Calculated properties

| Compound | Space group | System | Method | Remark | Result |
|---|---|---|---|---|---|
| ZrGeSiO6 | P2 | - | DFT (PBEsol) | - | lowest optical phonon frequency at Γ (imaginary shown as negative) -81.30 cm⁻¹ |
| BiSbO4 | Cmmm | +1.6% uniaxial strain along [001] | DFT (PBE) | - | E_strain 2.429 meV per atom; longitudinal stress in uniaxial tension (+) or compression (−) 3.334 GPa |
| Ag2CuSn | Pmm2 | - | PET-OMAD-S (machine-learned potential) | - | mean atomic volume 16.8 Å³ per atom |
| α-Rh2O3 | - | -0.8% biaxial strain in the (0001) plane | SevenNet-0+D3(BJ) (machine-learned potential) | - | mean atomic volume 10.8 Å³ per atom |
| Hf2Zr3S10 | R-3m | - | DFT (PBE) | - | mean atomic volume 20.3 Å³ per atom |
| Pt2Pd2GeSi3 | Pm | -1.5% biaxial strain in the (001) plane | SCAN | - | density of electronic states g(E) within roughly 0.2 eV on either side of the Fermi level 0.249 states/eV per atom |
| tetragonal YOCl | P4/nmm | - | PBE0 | - | calculated direct band gap 7.136 eV |
| GeHfO4 | Cmmm | - | DFT (PBE) | - | direction-averaged hole mass mh (harmonic mean) 1.742 m0; shear modulus (VRH average) 110.2 GPa; Hill Young's modulus EH 281.0 GPa; Poisson's ratio (Hill) 0.274; aggregate compressional wave velocity VP 6.767 km s⁻¹ |
| BaAl2HfO6 | Imm2 | - | MACE-MPA-0+D3(BJ) (machine-learned potential) | - | mean atomic volume 11.1 Å³ per atom |
| MnFePtNi | Pmmm | +1.6% uniaxial strain along [100] | DFT (PBE) | - | mean atomic volume 13.1 Å³ per atom |
| InCl3 | - | two-dimensional structure | DFT (PBE) | - | EA 4.44 eV |
| Hg2AsI | R3m | - | hybrid DFT (HSE06) | - | calculated Eg 0.00 eV |
| cubic V3Si | - | -2% biaxial strain in the (001) plane | PW91 | - | density of electronic states g(E) within roughly 0.2 eV on either side of the Fermi level 1.312 states/eV per atom |
| SnGe5N8 | R-3m | - | MACE-MPA-0 (machine-learned potential) | - | second-order elastic constant C44 117.5 GPa; Poisson's ratio (Hill) 0.228; calculated Vickers hardness (empirical relation) 19.38 GPa; aggregate compressional wave velocity VP 7.481 km s⁻¹; polycrystalline shear wave velocity 4.441 km s⁻¹; Debye temperature from elastic constants 661.9 K |
| W3SnSe3Te5 | Pm | - | r²SCAN+D3(BJ) | - | average distance from the Sn site to its 8 nearest neighbors 2.976 Å |
| CSi2O6 | C2 | - | DFT (PBE) | without LO-TO splitting | highest Γ-point phonon frequency 1150 cm⁻¹ |
| ZnGaS2Cl | P2/m | - | DFT (PBE) | without LO-TO splitting | highest Γ-point phonon frequency 374 cm⁻¹ |
| Mg3CdCu4O8 | Pm | - | DFT (PBEsol) | - | density of electronic states g(E) within roughly 0.4 eV on either side of the Fermi level 0.629 states/eV per atom; spin polarization ratio near the Fermi energy -9.05 %; largest local magnetic moment (spin contribution) 0.285 Bohr magnetons |
| LaPd2Ge2 | I4/mmm | - | DFT (r2SCAN) | - | density of electronic states g(E) within roughly 0.2 eV on either side of the Fermi level 0.513 states/eV per atom |
| In2Al5P7 | I-4m2 | - | DFT (PBEsol) | - | electron effective mass m* 0.36 m0 |
| BiAlO3 | R3m | +1.5% uniaxial strain along [11-20] | AM05 | - | calculated Eg 2.32 eV |
| Y2AlInN4 | Cm | - | PET-OMAD-S+D3(BJ) (machine-learned potential) | - | mean atomic volume 12.2 Å³ per atom |
| geikielite (MgTiO3) | R-3 | - | DFT (PBE) | doubtful | direction-averaged hole mass mh (harmonic mean) 2.415 m0 |
| Cr3Hf2ZrN6 | Amm2 | - | DFT (PBEsol) | - | distance from zirconium to the furthest atom in its first coordination sphere 2.319 Å |
| eta2-AlCu | - | +2.4% biaxial strain in the (001) plane | DFT (PBE) | - | density of electronic states g(E) within roughly 0.2 eV on either side of the Fermi level 0.215 states/eV per atom |
| Zr5C2N3 | R-3m | -1.2% biaxial strain in the (0001) plane | SevenNet-l3i5 (machine-learned potential) | - | E_strain 5.034 meV per atom; average in-plane stress (tensile positive) -5.398 GPa |
| ZrSn3C4 | P-43m | +0.5% uniaxial strain along [001] | HSE06@PBE | - | calculated direct band gap 3.059 eV |
| WMoSe6 | P4mm | - | DFT (PBEsol) | without LO-TO splitting | highest Γ-point phonon frequency 355 cm⁻¹ |
| CeTi | R-3m | - | DFT (PBE) | - | density of electronic states g(E) within roughly 0.2 eV on either side of the Fermi level 2.523 states/eV per atom; mean carrier speed at the Fermi energy 2.416 10⁵ m/s |
| B2 TiRu | Pm-3m | -0.8% biaxial strain in the (110) plane | DFT (r2SCAN) | without LO-TO splitting | highest Γ-point phonon frequency 237 cm⁻¹ |
| YCu4Al8 | I4/mmm | +3% biaxial strain in the (001) plane | DFT (r2SCAN) | - | density of electronic states g(E) within roughly 0.4 eV on either side of the Fermi level 0.267 states/eV per atom |
| CsRbClI | R3m | on the lattice of CsKClI | DFT-LDA | - | calculated direct band gap 3.876 eV |